First-principles data

| Crystal | Method | Minimum bond length from adsorbed-species carbon to surface nitrogen [Å] | Minimum bond length from adsorbed-species carbon to surface titanium [Å] | Minimum bond length from adsorbed-species nitrogen to surface titanium [Å] | C–N bond distance in the adsorbate [Å] | Maximum N-H bond length within the adsorbate [Å] |
|---|---|---|---|---|---|---|
| CNH₂ adsorbed on the N/Ti termination of TiN(100) | rev-vdW-DF2 | 1.35 | 2.10 | 2.27 | 1.44 | 1.03 |